LC-ωPBE-D3(BJ)/SMD//B3LYP-D4 predicts that the aqueous cleavage of the Si-O bond of SiF3-OB(OH)2 (a cluster model of borosilicate glass) by F⁻ (3 further explicit waters, etchant at 1 mol/L, associative path) (remark: this method missed its lab check) has a ΔG‡ at 25 °C (maximum rise in G from the reactants or any prior minimum) of 31.3 kJ mol⁻¹ and a log10 of the Eyring rate constant per bond (s⁻¹) at 25 °C and 1 M etchant of 7.3.

r2SCAN-D4/SMD//B3LYP-D4 predicts that the aqueous cleavage of the Si-N bond of SiCl(OH)2-NHSiH3 (a cluster model of nitride with leftover Cl) by H3PO4 (3 added explicit waters, c(etchant) = 1 mol/L, along the associative path) (remark: this method missed its lab check; ωB97M-V's Si-N barriers are far below those from measured etch rates) has a ΔG‡ at 25 °C (maximum rise in G from the reactants or any prior minimum) of 38.5 kJ mol⁻¹ and a log10 of the Eyring rate constant per bond (s⁻¹) at 25 °C and 1 M etchant of 6.1.

ωB97M-V/C-PCM//B3LYP-D4 predicts that the aqueous reaction of H₃PO₄ with Si(NH₂)(OH)₂–N(SiH₃)₂ (a molecular model of silicon nitride) to cleave the Si–N linkage (3 added explicit waters, c(etchant) = 1 mol/L, along the associative path) (remark: this method missed its lab check; probably overstates the barrier, as another protonated group would leave first; ωB97M-V's Si-N barriers are far below those from measured etch rates) has a ΔG‡ at 25 °C (maximum rise in G from the reactants or any prior minimum) of 46.1 kJ mol⁻¹ and a log10 of the Eyring rate constant per bond (s⁻¹) at 25 °C and 1 M etchant of 4.7.

LC-ωPBE-D3(BJ)/SMD//B3LYP-D4 predicts that hydrolysis of the Si–N bond in the silicon nitride cluster model Si(NHSiH₃)(OH)₂-NHSiH₃ by water in aqueous solution (alt. to lowest path found, associative mechanism, pure H₂O, 3 additional explicit H₂O) (remark: this method missed its lab check; ωB97M-V's Si-N barriers are far below those from measured etch rates) has a ΔG‡ at 25 °C (maximum rise in G from the reactants or any prior minimum) of 96.4 kJ mol⁻¹.

ωB97M-V/SMD//B3LYP-D4 gives the oxidation of the Si–H bond in SiH₃-H by peracetic acid in aqueous solution (single-step oxidation in 1 M etchant, 3 extra water molecules treated explicitly) (remark: this method missed its lab check) a ΔG‡ at 25 °C (maximum rise in G from the reactants or any prior minimum) of 136.9 kJ mol⁻¹, a log10 of the Eyring rate constant per bond (s⁻¹) at 25 °C and 1 M etchant of -11.2 and a log_10 of the per-bond second-order Eyring rate constant (M⁻¹ s⁻¹) at 25 °C in the dilute limit of -11.2.

r2SCAN-D4/SMD//B3LYP-D4 predicts that the aqueous cleavage of the Ti-O bond of Ti(OH)3-OSi(OH)3 (a cluster model of a silicate of Ti) by water (3 further explicit waters, in pure water, hydrolysis) (remark: this method missed its lab check; the metal has fewer neighbors than in many solids, so may react far more easily than its film; the metal may hold too few waters; ωB97M-V's barriers on metals are below measured ones; forms with a further bridge, which can be much lower, were left out) has a ΔG‡ at 25 °C (maximum rise in G from the reactants or any prior minimum) of 29.3 kJ mol⁻¹ and a log10 of the Eyring rate constant per bond (s⁻¹) in pure water at 25 °C of 7.7.

LC-ωPBE-D3(BJ)/SMD//B3LYP-D4 gives Si–N bond cleavage by F⁻ in the silicon nitride cluster model Si(NH₂)₂F-NHSiH₃ in aqueous solution (no further explicit waters, etchant at 1 mol/L, associative path) (remark: this method missed its lab check; with so few waters the separated reactants lie too high, so the etchant seems too reactive; ωB97M-V's Si-N barriers are far below those from measured etch rates) a ΔG‡ at 25 °C (maximum rise in G from the reactants or any prior minimum) of 136.6 kJ mol⁻¹ and a log10 of the Eyring rate constant per bond (s⁻¹) at 25 °C and 1 M etchant of -11.1.

LC-ωPBE-D3(BJ)/SMD//B3LYP-D4 predicts that the aqueous cleavage of the Si-O bond of SiF2-O in the ring SiF2O(SiH2O) (a cluster model of strained SiO2) by acid hydrolysis with H3O⁺ (3 added explicit waters, c(etchant) = 1 mol/L, along the associative path) (remark: this method missed its lab check; rough, as its top isn't a saddle; probably too high, as the hydronium must stay beside the bond) has a ΔG‡ at 25 °C (maximum rise in G from the reactants or any prior minimum) of 38.4 kJ mol⁻¹ and a log10 of the Eyring rate constant per bond (s⁻¹) at 25 °C and 1 M etchant of 6.1.

r2SCAN-D4/SMD//B3LYP-D4 gives the reaction in which H₂O₂ in water oxidizes the germanium–silicon bond of the SiGe model cluster GeH(OH)₂-SiH₃ (3 addl. explicit H2O, 1 M etchant, alt. path (not lowest found), stepwise oxidation) (remark: this method missed its lab check; rough, as a constrained structure stands in for a saddle; ωB97M-V's barriers for Ge and SiGe are far above those from measured etch rates) a ΔG‡ at 25 °C (maximum rise in G from the reactants or any prior minimum) of 77.1 kJ mol⁻¹.

PBE0-D3(BJ)/SMD//B3LYP-D4 gives the aqueous cleavage of the Si-Cl bond of SiCl2(OH)-Cl by HF2⁻ (3 further explicit waters, etchant at 1 mol/L, associative path) (remark: this method missed its lab check) a ΔG‡ at 25 °C (maximum rise in G from the reactants or any prior minimum) of 36.8 kJ mol⁻¹ and a log10 of the Eyring rate constant per bond (s⁻¹) at 25 °C and 1 M etchant of 6.4.

PBE0-D3(BJ)/SMD//B3LYP-D4 predicts that the aqueous cleavage of the Si-N bond of Si(OH)3-N(CH3)2 (a cluster model of SiCN) by OH⁻ (3 further explicit waters, etchant at 1 mol/L, associative path) (remark: this method missed its lab check; ωB97M-V's Si-N barriers are far below those from measured etch rates) has a ΔG‡ at 25 °C (maximum rise in G from the reactants or any prior minimum) of 54.3 kJ mol⁻¹ and a log10 of the Eyring rate constant per bond (s⁻¹) at 25 °C and 1 M etchant of 3.3.

DLPNO-CCSD(T)/CBS//B3LYP-D4 plus ωB97M-V/SMD solvation gives the oxidative attack of ClO⁻ on the Si–Si bond of the Si(OH)₃–SiH₃ cluster model of Si in water (single-step oxidation in 1 M etchant, 3 extra water molecules treated explicitly) (remark: this method missed its lab check) a ΔG‡ at 25 °C (maximum rise in G from the reactants or any prior minimum) of 40.0 kJ mol⁻¹ and a log10 of the Eyring rate constant per bond (s⁻¹) at 25 °C and 1 M etchant of 5.8.

LC-ωPBE-D3(BJ)/SMD//B3LYP-D4 predicts that the aqueous cleavage of the Si-F bond of Si(OH)3-F by HO2⁻ (keeping its O-O bond) (3 added explicit waters, c(etchant) = 1 mol/L, along the associative path) (remark: this method missed its lab check) has a ΔG‡ at 25 °C (maximum rise in G from the reactants or any prior minimum) of 34.3 kJ mol⁻¹ and a log10 of the Eyring rate constant per bond (s⁻¹) at 25 °C and 1 M etchant of 6.8.

ωB97M-V/C-PCM//B3LYP-D4 gives the aqueous cleavage of the Si-O bond of Si(OH)3-OGe(OH)3 (a cluster model of SiGe's oxide) by water (helped by H3PO4) (3 further explicit waters, etchant at 1 mol/L, associative path) (remark: this method missed its lab check) a ΔG‡ at 25 °C (maximum rise in G from the reactants or any prior minimum) of 85.0 kJ mol⁻¹ and a log10 of the Eyring rate constant per bond (s⁻¹) at 25 °C and 1 M etchant of -2.1.

r2SCAN-D4/SMD//B3LYP-D4 gives the hydrolysis of the Si–H bond of the silicon cluster model Si(SiH₃)₂(OH)-H in water (in neat water with 3 additional explicit waters, associative route) (remark: this method missed its lab check) a ΔG‡ at 25 °C (maximum rise in G from the reactants or any prior minimum) of 81.5 kJ mol⁻¹ and a log10 of the Eyring rate constant per bond (s⁻¹) in pure water at 25 °C of -1.5.

ωB97M-V/C-PCM//B3LYP-D4 gives the wet-etch reaction in which liquid water breaks the Si-Si bond of silicon modeled as a Si(SiH₃)(OH)F-SiH₃ cluster (alt. to lowest path found, associative mechanism, pure H₂O, 3 additional explicit H₂O) (remark: this method missed its lab check) a ΔG‡ at 25 °C (maximum rise in G from the reactants or any prior minimum) of 94.7 kJ mol⁻¹.

LC-ωPBE-D3(BJ)/SMD//B3LYP-D4 gives attack of HF₂⁻ in water that cleaves the Si–N bond at the Si(OH)-NH corner of a Si₄(NH)₆ cage (a model of silicon nitride with the other corners H-capped) (with 3 extra water molecules treated explicitly, 1 mol L⁻¹ etchant, direct pathway involving no adduct) (remark: this method missed its lab check; ωB97M-V's Si-N barriers are far below those from measured etch rates) a ΔG‡ at 25 °C (maximum rise in G from the reactants or any prior minimum) of 33.1 kJ mol⁻¹ and a log10 of the Eyring rate constant per bond (s⁻¹) at 25 °C and 1 M etchant of 7.0.

ωB97M-V/C-PCM//B3LYP-D4 gives the aqueous cleavage of the Si-O bond of Si(C2H5)(OH)2-OSiH3 (a cluster model of a low-k film or a silane's monolayer) by OH⁻ (3 added explicit waters, c(etchant) = 1 mol/L, along the associative path) (remark: this method missed its lab check) a ΔG‡ at 25 °C (maximum rise in G from the reactants or any prior minimum) of 60.4 kJ mol⁻¹ and a log10 of the Eyring rate constant per bond (s⁻¹) at 25 °C and 1 M etchant of 2.2.

PBE0-D3(BJ)/SMD//B3LYP-D4 gives the aqueous cleavage of the Si-O bond of Si(OSiH3)2(SiH3)-OSiH3 (a cluster model of silicon's native oxide) by OH⁻ (3 further explicit waters, etchant at 1 mol/L, associative path) (remark: this method missed its lab check) a ΔG‡ at 25 °C (maximum rise in G from the reactants or any prior minimum) of 49.9 kJ mol⁻¹ and a log10 of the Eyring rate constant per bond (s⁻¹) at 25 °C and 1 M etchant of 4.1.

r2SCAN-D4/SMD//B3LYP-D4 predicts that the aqueous cleavage of the Si-O bond of Si(OSiH3)2(CH3)-OSiH3 (a cluster model of a low-k organosilicate) by HO2⁻ (keeping its O-O bond) (3 added explicit waters, c(etchant) = 1 mol/L, along the associative path) (remark: this method missed its lab check) has a ΔG‡ at 25 °C (maximum rise in G from the reactants or any prior minimum) of 54.1 kJ mol⁻¹ and a log10 of the Eyring rate constant per bond (s⁻¹) at 25 °C and 1 M etchant of 3.3.

r2SCAN-D4/SMD//B3LYP-D4 gives Si(CH₃)₃–NHSiH₃ + H2O (aqueous Si–N cleavage, SiCN cluster model) (neat H₂O, direct path not via an adduct, 3 added explicit H₂O) (remark: this method missed its lab check; ωB97M-V's Si-N barriers are far below those from measured etch rates) a ΔG‡ at 25 °C (maximum rise in G from the reactants or any prior minimum) of 115.9 kJ mol⁻¹ and a log10 of the Eyring rate constant per bond (s⁻¹) in pure water at 25 °C of -7.5.

ωB97M-V/SMD//B3LYP-D4 predicts that the aqueous cleavage of the Si-F bond of Si(OSiH3)3-F (a cluster model of fluorinated SiO2) by acid hydrolysis with H3O⁺ (3 added explicit waters, c(etchant) = 1 mol/L, along the associative path) (remark: this method missed its lab check; probably too high, as the hydronium must stay beside the bond) has a ΔG‡ at 25 °C (maximum rise in G from the reactants or any prior minimum) of 108.6 kJ mol⁻¹, a log10 of the Eyring rate constant per bond (s⁻¹) at 25 °C and 1 M etchant of -6.2 and a log_10 of the per-bond second-order Eyring rate constant (M⁻¹ s⁻¹) at 25 °C in the dilute limit of -6.2.

PBE0-D3(BJ)/SMD//B3LYP-D4 gives the aqueous cleavage of the B-N bond of B(OH)2-NHBH2 (a cluster model of boron nitride) by HF with H3O⁺ (3 further explicit waters, etchant at 1 mol/L, its parts already together, an alternative to the lowest path found, associative path) (remark: this method missed its lab check) a ΔG‡ at 25 °C (maximum rise in G from the reactants or any prior minimum) of 64.7 kJ mol⁻¹.

r2SCAN-D4/SMD//B3LYP-D4 predicts that the H₃O⁺-promoted hydrolysis of the Si–N bond of the Si3N4 model cluster Si(NH₂)(OH)₂-NH₂ in water (3 additional explicit H₂O, etchant at 1 mol L⁻¹, alternative pathway (associative) rather than the lowest found) (remark: this method missed its lab check; ωB97M-V's Si-N barriers are far below those from measured etch rates) has a ΔG‡ at 25 °C (maximum rise in G from the reactants or any prior minimum) of 31.7 kJ mol⁻¹.